Simulation summary

1. InAl4N2P3 (R3m): HSE06 E_f -0.56 eV per atom
2. trigonal AgLiZnTe₂ (P3m1): SevenNet-l3i5 (machine-learned potential) E_f -0.45 eV per atom
3. rhombohedral BeMg₄SSe₄ (R3m): PBEsol E_f -1.11 eV per atom
4. trigonal Zr₂CN₄ (P3̄m1): PBEsol c13 115.6 GPa, c33 319.5 GPa, c44 14.95 GPa, ν (Hill average) 0.408, longitudinal wave velocity of the polycrystalline aggregate 6.673 km s⁻¹, S-wave velocity of the polycrystalline material 2.627 km s⁻¹
5. tetragonal TaTiNb₄Si₄ (P4/m): HSE06 E_f -0.83 eV per atom
6. cubic SrMgGa₂ (Fm3̄m): PBEsol Voigt–Reuss–Hill shear modulus 12.78 GPa, E_VRH 34.71 GPa, c11 66.52 GPa, c12 27.62 GPa, c44 9.59 GPa, ν (Hill average) 0.357
7. A15 Mo3Al (Pm-3n): r²SCAN E_f -0.26 eV per atom
8. FrScO2 (I-42d): TASK me* 0.35 m₀
9. RbInO2 (R3m): HSE06 E_f -1.52 eV per atom
10. ScCu2Ga3 (P6/mmm): LDA electronic DOS in a window of about ±0.2 eV centered on the Fermi energy 0.307 states/eV per atom
11. tetragonal tantalum diboride (TaB₂) (I4₁/amd): r²SCAN lattice constant a 3.191 angstrom, lattice constant c 10.73 angstrom, crystal density 12.32 g/cc, mean nearest-neighbour distance 1.988 angstrom [expt.: TaB2 (AlB2 type, P6/mmm): density 12.6 g/cm³ (X-ray density)]
12. BaPdInSi2 (I4mm): r²SCAN E_f -0.47 eV per atom